According to r2SCAN+rVV10, the band of the torsion of OH bonded to Si (mixed with the rock of CH3 bonded to N; one mode per cell) at the reacting site after the step Hf-O-H* + Zr(NMe2)4 → Hf-O-Zr(NMe2)3* + HNMe2 (earlier: HfCl4 binds at O-H and loses Cl as HCl, then H2O replaces the grafted group's Cl with OH, releasing HCl (three times)) on hydroxylated α-cristobalite SiO2(101) (single silanols, 4.9 OH/nm²) (cell area 1.6 nm²) (remark: not checked against measurements; the product may have lower forms) has an IR intensity per cell with the field normal to the surface of 0.1 km/mol.
According to GGA-PBEsol, the band of the symmetric Ge-H stretch of GeH3 bonded to Ge (one mode per cell) at the reacting site after the step Ge2H6(g) → Ge2H5* + H* (at the two atoms of one dimer (bare Si and bare Ge)) on Si(001)-(2×1) slab with the remaining surface sites passivated by hydrogen (cell area 2.4 nm²) (remark: not checked against measurements; the product may have lower forms; rough, from few k-points) has an in-plane IR intensity per cell (x + y) of 100 km/mol.